DFT results

Task: estimate the TASK result for rhombohedral Zn2InGa3O8 [R-3m].
Answer: calculated bandgap energy 3.75 eV

Q: What does HSE06 give for orthorhombic Mg2CdO3 [Immm]?
A: The calculated bandgap energy is 1.61 eV.

Task: estimate the HSE06 result for monoclinic ordered In0.5Ga0.5Se [C2/c] (on the lattice of InGaS2).
Answer: calculated bandgap energy 0.00 eV

Q: What does r2SCANh give for chalcopyrite AgInSe2 [I-42d] (+1.5% biaxial strain in the (110) plane, other dimensions held)?
A: The calculated bandgap energy is 0.96 eV.
Experimentally, unstrained AgInSe2 (I-42d) has a band gap of 1.18 eV.